Crystal, Symmetry, System, Method, Remark, Result, observed
monoclinic Zn2HgCdS4, No. 8, -, PBEsol, -, bulk modulus 67 GPa, -
W2SeTe3, C2/m, -, rev-vdW-DF2, -, lattice constant a 28.42 Å; lattice constant b 3.477 Å; lattice constant c 6.014 Å; density 9.455 g/cm³; mean distance to the nearest neighbour 2.642 Å; β of the conventional cell 101.3 °, -
monoclinic Ti4Hf4C5, No. 12, -, r2SCAN, -, density of states within about 0.4 eV of the Fermi level 0.436 states/eV per atom; energy of mixing from Hf8C5 and Ti8C5 in the R-3m structure 35.28 meV/atom, -
rhombohedral BiSbSe2Te, No. 160, -, optB88-vdW, -, volume 31.3 Å³/atom, -
phenacite-type Ge3N4, -, "(0001) face, 6.2 Å film", HSE06@PBE, -, electron affinity 4.65 eV, -
rhombohedral Cu3InO2, No. 166, "lead substitutional on copper (PbCu), 8.33% Pb", PBEsol, -, density of states within about 0.4 eV of the Fermi level 0.189 states/eV per atom, -
Ca2PbF6, P-3m1, -, SevenNet-0 (machine-learned potential), -, shear modulus (Hill average) 28.60 GPa; Young's modulus (Hill average) 75.57 GPa; elastic constant C11 100.9 GPa; elastic constant C12 51.70 GPa; elastic constant C13 55.13 GPa; elastic constant C33 109.5 GPa, -
orthorhombic ZrHfAl4O10, No. 38, -, PBE, doubtful: it includes the strain energy of another functional's geometry, energy of mixing from Al2ZrO5 and Al2HfO5 in the Cmcm structure 0.057 meV/atom, -
WVO4, Cmmm, "(100) surface, 6.6 Å film", PBE, -, magnetic moment 0.22 μB/atom, -
monoclinic V2Cd2O7, No. 12, "(110) face, 16.3 Å film", PBE, -, electron affinity 4.57 eV, -
tetragonal GeTiO4, No. 113, -, rigid-ion Morse (force field), -, volume 9.9 Å³/atom, -
Mg2TiGeO6, R3, "neutral O interstitial, 40-atom cell, from the pure elements", r2SCAN, doubtful: it includes the strain energy of another functional's geometry, formation energy 1.68 eV, -
CdZn2SeTe2, P3m1, -, Stillinger-Weber (force field), without LO-TO splitting, highest zone-center phonon 301 cm-1, -
HfZrSSe3, P3m1, "neutral Zr-on-Se antisite (site 2 of 3), 24-atom cell, from the pure elements", PET-OMat-S+D3(BJ) (machine-learned potential), -, formation energy 2.75 eV, -
trigonal ZnCdSe2, No. 156, "(11-20) face, 6.1 Å film", LDA, -, mean distance to the nearest neighbour 2.419 Å; distance between the film's outermost nuclei 4.558 Å; shortest distance between two atoms 2.344 Å, -
orthorhombic VHfSi4, No. 38, "(010) face, 3.6 Å film", vdW-DF-C09, doubtful: it includes the strain energy of another functional's geometry, surface energy 2.38 J/m2, -
wurtzite AlAs, -, "neutral aluminum-site vacancy (VAl), 36-atom cell, As-rich", PBEsol, doubtful, formation energy 3.07 eV, -
merenskyite (PdTe2), -, "(10-10) face, 14.0 Å film", r2SCAN+rVV10, -, calculated band gap 0.00 eV, "bulk PdTe2 (C6, P-3m1): band gap = 0 eV (a metal, no gap)"
MgZnSiGeO6, R3, -, PBE, doubtful, hole mass (harmonic mean over directions) 2.897 m_e, -
hexagonal SiSn, No. 186, -, PBEsol, -, volume 26.9 Å³/atom, -
Ru2Co3Si5, P4/mmm, "neutral Co-on-Si antisite (site 3 of 3), 40-atom cell, from the pure elements", SevenNet-l3i5 (machine-learned potential), -, formation energy 0.22 eV, -
trigonal Pt2HfS6, No. 162, "ultrathin sheet, 2 layers", PBE+D3(BJ), -, ionization potential 6.00 eV, -
rhombohedral GaS, No. 166, "ultrathin sheet, 1 layer", PBE+D3(BJ), -, cleavage energy 0.30 J/m2, -
rhombohedral BiPbAg2Li4, No. 160, -, PBEsol, -, density of states within about 0.2 eV of the Fermi level 0.204 states/eV per atom; shear modulus (Hill average) 19.44 GPa; Young's modulus (Hill average) 51.16 GPa; elastic constant C11 87.80 GPa; elastic constant C12 31.04 GPa; elastic constant C13 19.60 GPa, -